Q: What does r2SCAN+U give for NpPbRb$_{2}$Br$_{8}$ (P2/m)?
A: The sizes of spin moments (with spin-orbit coupling, Np) is 2.84 μB and the net spin moment (with spin-orbit coupling) is 2.88 μB per formula unit.

Task: estimate the r2SCAN+rVV10 result for GdSb$_{2}$ (Cmce).
Answer: sizes of spin moments (with spin-orbit coupling, Gd) 7.07 μB

Q: What does r2SCAN+rVV10 give for K3Pu2HfSe6 (C2/m)?
A: The sizes of spin moments (with spin-orbit coupling, Pu) is 4.85 μB, the sizes of spin moments (with spin-orbit coupling, Hf) is 0.16 μB and the net spin moment (with spin-orbit coupling) is 10.68 μB per formula unit.

Task: estimate the r²SCAN result for IrCd$_{2}$CaO$_{6}$ (P2$_{1}$/c).
Answer: sizes of spin moments (with spin-orbit coupling, Ir) 1.01 μB and sizes of spin moments (with spin-orbit coupling, O) 0.13 μB